First-principles data

orthorhombic AcSbO2Se (No. 63), 121Sb Mössbauer effect
functional: DFT-r2SCAN
Sb Mössbauer isomer shift with respect to InSb: -4.50 mm/s
electric quadrupole interaction parameter eQV_zz for antimony: 10.43 mm/s
principal EFG component V_zz at the Sb site: -23.8 ×10²¹ V/m²
asymmetry parameter η of the Sb EFG tensor: 0.16

monoclinic Ba6SbP2Cl3 (No. 12), 121Sb Mössbauer effect
functional: r2SCAN+rVV10
Sb Mössbauer isomer shift with respect to InSb: 1.15 mm/s
electric quadrupole interaction parameter eQV_zz for antimony: -2.65 mm/s
principal EFG component V_zz at the Sb site: 6.04 ×10²¹ V/m²
asymmetry parameter η of the Sb EFG tensor: 0.21

LaRh3Sb (Imma), 121Sb Mössbauer spectrum
functional: DFT-r2SCAN
Sb Mössbauer isomer shift with respect to InSb: 2.08 mm/s
electric quadrupole interaction parameter eQV_zz for antimony: -7.38 mm/s
principal EFG component V_zz at the Sb site: 16.8 ×10²¹ V/m²
asymmetry parameter η of the Sb EFG tensor: 0.06

cubic Sm3Cu3Sb4 (No. 220), 121Sb Mössbauer effect
functional: DFT-r2SCAN
Sb Mössbauer isomer shift with respect to InSb: 1.14 mm/s
electric quadrupole interaction parameter eQV_zz for antimony: 7.59 mm/s
principal EFG component V_zz at the Sb site: -17.3 ×10²¹ V/m²
asymmetry parameter η of the Sb EFG tensor: 0.00

monoclinic Pd4SnSb (No. 12), 121Sb Mössbauer effect
functional: DFT-r2SCAN
Sb Mössbauer isomer shift with respect to InSb: 0.44 mm/s
electric quadrupole interaction parameter eQV_zz for antimony: -7.37 mm/s
principal EFG component V_zz at the Sb site: 16.8 ×10²¹ V/m²
asymmetry parameter η of the Sb EFG tensor: 0.70

monoclinic K2USb2S6 (No. 12), 121Sb Mössbauer effect
functional: r2SCAN+rVV10
Sb Mössbauer isomer shift with respect to InSb: -8.74 mm/s
electric quadrupole interaction parameter eQV_zz for antimony: 1.26 mm/s
principal EFG component V_zz at the Sb site: -2.87 ×10²¹ V/m²
asymmetry parameter η of the Sb EFG tensor: 0.84

hexagonal Y4C2SbS (No. 187), 121Sb Mössbauer effect
functional: DFT-r2SCAN
Sb Mössbauer isomer shift with respect to InSb: -0.43 mm/s
electric quadrupole interaction parameter eQV_zz for antimony: 14.81 mm/s
principal EFG component V_zz at the Sb site: -33.8 ×10²¹ V/m²
asymmetry parameter η of the Sb EFG tensor: 0.00

PaSbS4 (C2/m), 121Sb Mössbauer spectrum
functional: r2SCAN+rVV10
Sb Mössbauer isomer shift with respect to InSb: -8.30 mm/s
electric quadrupole interaction parameter eQV_zz for antimony: -2.20 mm/s
principal EFG component V_zz at the Sb site: 5.02 ×10²¹ V/m²
asymmetry parameter η of the Sb EFG tensor: 0.38

monoclinic Ca2CrSbO6 (No. 14), 121Sb Mössbauer effect
functional: DFT-r2SCAN
Sb Mössbauer isomer shift with respect to InSb: 8.40 mm/s
electric quadrupole interaction parameter eQV_zz for antimony: 0.64 mm/s
principal EFG component V_zz at the Sb site: -1.47 ×10²¹ V/m²
asymmetry parameter η of the Sb EFG tensor: 0.47

orthorhombic Mg2Pd8Sb (No. 71), 121Sb Mössbauer effect
functional: DFT-r2SCAN
Sb Mössbauer isomer shift with respect to InSb: 1.89 mm/s
electric quadrupole interaction parameter eQV_zz for antimony: -5.29 mm/s
principal EFG component V_zz at the Sb site: 12.1 ×10²¹ V/m²
asymmetry parameter η of the Sb EFG tensor: 0.50

hexagonal Zr6RuSb2 (No. 189), 121Sb Mössbauer effect
functional: DFT-r2SCAN
Sb Mössbauer isomer shift with respect to InSb: 2.11 mm/s
electric quadrupole interaction parameter eQV_zz for antimony: -0.15 mm/s
principal EFG component V_zz at the Sb site: 0.35 ×10²¹ V/m²
asymmetry parameter η of the Sb EFG tensor: 0.00

Pd8Al2Sb (C2/m), 121Sb Mössbauer spectrum
functional: DFT-r2SCAN
Sb Mössbauer isomer shift with respect to InSb: 1.43 mm/s
electric quadrupole interaction parameter eQV_zz for antimony: 4.57 mm/s
principal EFG component V_zz at the Sb site: -10.4 ×10²¹ V/m²
asymmetry parameter η of the Sb EFG tensor: 0.27

tetragonal La2Cd2SbPO2 (No. 99), 121Sb Mössbauer effect
functional: DFT-r2SCAN
Sb Mössbauer isomer shift with respect to InSb: 0.37 mm/s
electric quadrupole interaction parameter eQV_zz for antimony: -6.47 mm/s
principal EFG component V_zz at the Sb site: 14.8 ×10²¹ V/m²
asymmetry parameter η of the Sb EFG tensor: 0.00

monoclinic MgAg4Sb (No. 12), 121Sb Mössbauer effect
functional: DFT-r2SCAN
Sb Mössbauer isomer shift with respect to InSb: -1.94 mm/s
electric quadrupole interaction parameter eQV_zz for antimony: 5.63 mm/s
principal EFG component V_zz at the Sb site: -12.8 ×10²¹ V/m²
asymmetry parameter η of the Sb EFG tensor: 0.32

monoclinic RbSbCl6 (rubidium hexachloroantimonate(V)) (No. 15), 121Sb Mössbauer effect
functional: r2SCAN+rVV10
Sb Mössbauer isomer shift with respect to InSb: 4.68 mm/s
electric quadrupole interaction parameter eQV_zz for antimony: -0.57 mm/s
principal EFG component V_zz at the Sb site: 1.30 ×10²¹ V/m²
asymmetry parameter η of the Sb EFG tensor: 0.75

monoclinic CrSbBr6 (No. 5), 121Sb Mössbauer effect
functional: r2SCAN+rVV10
Sb Mössbauer isomer shift with respect to InSb: -9.74 mm/s
electric quadrupole interaction parameter eQV_zz for antimony: -0.48 mm/s
principal EFG component V_zz at the Sb site: 1.09 ×10²¹ V/m²
asymmetry parameter η of the Sb EFG tensor: 0.46